Simulation summary

In2CoNiSb2, (11-20)-oriented film, about 9 Å thick ({110} on the underlying cubic axes), with Au for the outermost Co
functional: DFT-HSE06
density of states N(E) averaged over approximately EF ± 0.2 eV: 0.276 states/eV per atom